| compound | case | functional | remark | result |
|---|---|---|---|---|
| pristine TiN(100) | reaction MoCl5 → MoCl4* + Cl* at a full inhibitor layer of benzaldehyde (bound by benzaldehyde → benzaldehyde*; 2.2 per nm²), less one molecule per cell,, in-plane cell area 1.78 nm² | rev-vdW-DF2//r2SCAN+rVV10 | not checked against measurements; an unconfirmed saddle; its electronic state is in doubt; other bonds change too; the inhibitors move aside, over an unknown barrier | apparent activation energy relative to the separated reactants -4.26 eV; activation energy Ea referenced to the adsorbed state 0.74 eV; ΔE‡ shift of the TS level by the inhibitor (inhibited − uninhibited, best site on each) 0.57 eV |
| bare Cu(111) | reaction SiH3(NSi2H6) → SiH2(NSi2H6)* + H* at a full inhibitor layer of aniline (bound by aniline → C6H6N* + ½ H2; 5.4 per nm²), less one molecule per cell,, 1.48 nm² cell | r2SCAN+rVV10 | not checked against measurements; an unconfirmed saddle; the top may be a constrained point on the way into the layer | apparent activation energy relative to the separated reactants -0.03 eV; activation energy Ea referenced to the adsorbed state 0.30 eV; ΔE‡ shift of the TS level by the inhibitor (inhibited − uninhibited, best site on each) 1.26 eV |
| pristine W(110) | reaction Hf(MeCp)2Me2 → C14H19Hf* + H* (by C-H scission; Hf(MeCp)2Me2 = dimethylbis(methylcyclopentadienyl)hafnium) at a full inhibitor layer of bis(dimethylamino)dimethylsilane (bound by SiMe2(NMe2)2 → SiC4H12N* + C2H6N*; 1.3 per nm²), in-plane cell area 1.48 nm² | optB88-vdW//r2SCAN+rVV10 | not checked against measurements; the inhibitors move aside, over an unknown barrier | apparent activation energy relative to the separated reactants 0.88 eV; activation energy Ea referenced to the adsorbed state 1.71 eV; ΔE‡ shift of the TS level by the inhibitor (inhibited − uninhibited, best site on each) 2.54 eV; ΔE, separated reactants → adsorbed products 0.17 eV |
| amorphous HfO2 with 6.7 OH per 100 Å² of surface | reaction O-[C3H9Si]* + InMe3 → O-InMe2* + [C3H9Si]Me (InMe3 = trimethylindium) at a full inhibitor layer of (dimethylamino)trimethylsilane (bound by SiMe3(NMe2) + H* → SiC3H9* + C2H7N; 2.5 per nm²), in-plane cell area 1.19 nm² | optB88-vdW//r2SCAN+rVV10 | not checked against measurements; from a constrained structure, not a true saddle; one patch of a glass that a learned potential made | apparent activation energy relative to the separated reactants 0.96 eV; activation energy Ea referenced to the adsorbed state 1.62 eV |